DFT results

ZB InP, defect pair of magnesium incorporated on the indium sublattice and a phosphorus antisite on the indium site, charge 0, spin 1/2, about C1 symmetry, nucleus: In with 4 P at 2.54 to 2.61 Å, 6.46 Å from the atom with the most spin
functional: r2SCAN on HSE06 geometries
remark: the isotropic part lacks core polarization; in a test radical the isotropic part was over 25% off the all-electron value
isotropic hyperfine coupling constant a_iso for ¹¹⁵In: 142 MHz
¹¹⁵In anisotropic HF coupling A_aniso (A∥ = A_iso + 2A_aniso): 6.68 MHz

bixbyite In₂O₃ in Ia-3, defect pair of molybdenum incorporated on the indium sublattice and a native oxygen interstitial, charge 0, spin 1/2, on the In site with 6 O at a mean 2.19 Å, about C1 symmetry, nucleus: In with 6 O at 2.13 to 2.31 Å, 3.31 Å from the atom with the most spin
functional: PBEsol on HSE06 geometries
remark: the isotropic part lacks core polarization
isotropic hyperfine coupling constant a_iso for ¹¹⁵In: 233 MHz
¹¹⁵In anisotropic HF coupling A_aniso (A∥ = A_iso + 2A_aniso): 4.31 MHz

InGaZnO₄ in P2/m, defect pair of lithium incorporated on the zinc sublattice and tungsten incorporated on the indium sublattice, Ga and Zn ordered in rows, charge +1, spin 1/2, on the In site with 6 O at a mean 2.19 Å, about C1 symmetry, nucleus: In with 6 O at 2.14 to 2.26 Å, 3.34 Å from the atom with the most spin
functional: HSE06
remark: sensitive to the k-mesh; the isotropic part lacks core polarization
isotropic hyperfine coupling constant a_iso for ¹¹⁵In: 381 MHz
¹¹⁵In anisotropic HF coupling A_aniso (A∥ = A_iso + 2A_aniso): 5.53 MHz

wurtzite GaN in P63mc, Ca on Ga's site next to In on Ga's site, charge 0, spin 1/2, about C1 symmetry, nucleus: In with 4 N at 2.07 to 2.12 Å, part of the defect, 4.89 Å from the atom with the most spin
functional: PBEsol on HSE06 geometries
remark: the isotropic part lacks core polarization
isotropic hyperfine coupling constant a_iso for ¹¹⁵In: -8.87 MHz
¹¹⁵In anisotropic HF coupling A_aniso (A∥ = A_iso + 2A_aniso): 0.43 MHz